Simulation summary

monoclinic ZrGe$_{2}$O$_{6}$ (C2/c, monoclinic) by GW (G₀W₀@r2SCAN) => calculated direct gap E$_{g}$^dir 7.08 eV, Z(VBM) 0.78, Z$_{CBM}$ 0.84, calculated band-gap energy (incl. SOC) 7.08 eV, calculated minimum direct band gap with spin-orbit coupling 7.08 eV